DFT results

When the (10-10) surface of WCoGe [P-62m] (5.2 Å film) is calculated with DFT-PBEsol, the surface energy is 2.69 J/m2.
When orthorhombic copper(II) tantalate(100) [No. 44] (t_film = 5.7 Å) is calculated with SevenNet-l3i5+D3(BJ) (machine-learned potential), the surface energy is 0.83 J/m2.